Simulation summary

[hybrid DFT (HSE06)] monoclinic HfO2, Cu–Sn defect pair (Cu_i–Sn_Hf), charge +2, spin 1/2, about C1 symmetry, nucleus: O with 1 Cu at 1.91 Å, 2 Hf at 2.15 to 2.21 Å and 1 Sn at 2.17 Å, 1.91 Å from the atom with the most spin: oxygen-17 hyperfine interaction tensor eigenvalue closest to zero = -15.8 MHz, principal component of A(¹⁷O) with the second-largest magnitude = -15.8 MHz, principal component of A(¹⁷O) with the largest absolute value = -65.7 MHz, core spin-polarisation contribution to A_iso(¹⁷O) = 13.2 MHz